First-principles data

anatase TiO2 (001) (bulk I41/amd, free-standing slab, 5 cation layers), clean surface by PBEsol on r²SCAN+rVV10 geometries (remark: not checked against measurements; these methods wrongly put other TiO2 phases below rutile) → ΔE vs. bulk rutile (P42/mnm) 327.4 meV per cation, bulk transformation energy from rutile (P42/mnm) to the polymorph from which the slab was cut -63.4 meV per cation